Calculated properties

When the fcc Cu(111) / 1 atomic plane of rock-salt TiN(001) / fcc Cu(111) junction (listed from the bottom up, matched at 5:3:5 surface cells, strained by up to 2.3%, each crystal's close-packed rows turned from the last one's by 14° then 14°, the two leads aligned) is calculated with RPBE (remark: the same calculation in r2SCAN missed its lab check; an idealized interface), the work of adhesion between the TiN and the upper Cu is 1.10 J m-2. We ran r2SCAN on the Al-terminated θ-CuAl2(110) / 4 atomic planes of Mo2N (fcc metal with ordered N in half of its octahedral holes)(001) / Al-terminated θ-CuAl2(110) junction (listed from the bottom up, matched at 5:6:5 surface cells, strained by up to 3.2%, each crystal's close-packed rows turned from the last one's by 16° then 16°) (remark: this method missed its lab check; an idealized interface; a lower structure may exist) and found that its work of adhesion of the top CuAl2 on Mo2N is 2.10 J m-2. When the CsCl-type RuAl(110) / Si-terminated fluorite NiSi2(111) junction (listed from the bottom up, strained by up to 1.4%, each crystal's close-packed rows turned from the last one's by 9°) is calculated with r2SCAN (remark: this method missed its lab check; an idealized interface; it has moments that may be an artifact), the Wad (NiSi2 on RuAl) is 3.06 J m-2. When the bcc Mo(001) / bcc W(001) junction (listed from the bottom up, strained by up to 0.3%, close-packed rows parallel) is calculated with PBEsol (remark: the same calculation in r2SCAN missed its lab check; an idealized interface), the W_adh, W on Mo is 7.78 J m-2. We ran r2SCAN on the coherent interface of Cu(111) with Ru(0001) (matched at 1:1 surface cells, rotated by 0°, Ru strained by -6.5% and -6.5%) (remark: this method missed its lab check; an idealized interface; the partner is strained, as a thick film wouldn't be; a lower structure may exist; the partner has distorted) and found that its adhesion energy is 3.60 J m-2. We ran PBEsol on the MnP-type NiSi(010) / rock-salt TiN(001) junction (listed from the bottom up, matched at 5:16 surface cells, strained by up to 2.4%, each crystal's close-packed rows turned from the last one's by 3°) (remark: the same calculation in r2SCAN missed its lab check; an idealized interface; a lower structure may exist) and found that its Wad (TiN on NiSi) is 1.39 J m-2. We ran RPBE on the bcc Mo(110) / CrB-type ZrAl(001) junction (listed from the bottom up, matched at 14:5 surface cells, strained by up to 2.1%, each crystal's close-packed rows turned from the last one's by 7°) (remark: the same calculation in r2SCAN missed its lab check; an idealized interface; a lower structure may exist) and found that its adhesion work of ZrAl atop Mo is 3.29 J m-2. We ran r2SCAN on a slab of Ta-terminated rocksalt TaN(111) (11 atomic layers) sandwiched between two C11b MoSi2(110) electrodes (listed from the bottom up, matched at 3:7:3 surface cells, strained by up to 3.3%, each crystal's close-packed rows turned from the last one's by 19° then 19°) (remark: this method missed its lab check; an idealized interface; a lower structure may exist) and found that its work of adhesion of the top MoSi2 on TaN is 4.73 J m-2. When the fcc Cu(111) / 4 atomic planes of rock-salt ZrN(001) / fcc Cu(111) junction (listed from the bottom up, matched at 15:8:15 surface cells, strained by up to 1.7%, close-packed rows parallel, the two leads aligned) is calculated with r2SCAN (remark: this method missed its lab check; an idealized interface), the work of adhesion between the ZrN and the upper Cu is 1.67 J m-2. When the fcc Cu(111) / one sheet of h-BN / fcc Cu(111) junction (listed from the bottom up, strained by up to 0.3%, close-packed rows parallel, the two leads twinned, taking the sheet's zigzag rows) is calculated with vdW-DF-cx (remark: the same calculation in r2SCAN missed its lab check; an idealized interface), the work of adhesion (between the h-BN and the upper Cu) is 0.57 J/m². When the Ru(0001)/TaN(111)/Ru(0001) junction with an 7-atomic-plane, Ta-terminated rock-salt TaN spacer between hcp Ru electrodes (listed from the bottom up, matched at 4:3:4 surface cells, strained by up to 0.3%, each crystal's close-packed rows turned from the last one's by 30° then 30°) is calculated with PBEsol (remark: the same calculation in r2SCAN missed its lab check; an idealized interface), the work of adhesion between the TaN and the upper Ru is 6.07 J m-2. When the fcc Cu(111) / Zr-terminated CuAl2-type Zr2Si(110) junction (listed from the bottom up, matched at 13:3 surface cells, strained by up to 1.4%, each crystal's close-packed rows turned from the last one's by 11°) is calculated with PBEsol (remark: the same calculation in r2SCAN missed its lab check; an idealized interface), the adhesion work of Zr2Si atop Cu is 3.19 J m-2. When the fcc Al(111) / MnP-type NiSi(010) junction (listed from the bottom up, matched at 4:1 surface cells, strained by up to 2.2%, each crystal's close-packed rows turned from the last one's by 14°) is calculated with r2SCAN (remark: this method missed its lab check; an idealized interface), the adhesion work of NiSi atop Al is 2.56 J m-2. We ran RPBE on the hcp Ru(0001) / 6 atomic planes of Ta-terminated anti-CdI2-type Ta2N(0001) / hcp Ru(0001) junction (listed from the bottom up, matched at 9:7:9 surface cells, strained by up to 0.2%, each crystal's close-packed rows turned from the last one's by 19° then 19°) (remark: the same calculation in r2SCAN missed its lab check; an idealized interface) and found that its work of adhesion between the Ta2N and the upper Ru is 4.79 J m-2. We ran RPBE on the bcc W(110)/CsCl-type IrAl(110) interface (listed from the bottom up, matched at 4:2 surface cells, strained by up to 2.9%, close-packed rows parallel) (remark: the same calculation in r2SCAN missed its lab check; an idealized interface) and found that its adhesion work of IrAl atop W is 4.35 J m-2. When the (110) bcc Nb/(0001) hcp Ru heterojunction (listed from the bottom up, matched at 9:11 surface cells, strained by up to 0.1%, each crystal's close-packed rows turned from the last one's by 5°) is calculated with RPBE (remark: the same calculation in r2SCAN missed its lab check; an idealized interface), the W_adh, Ru on Nb is 4.17 J m-2.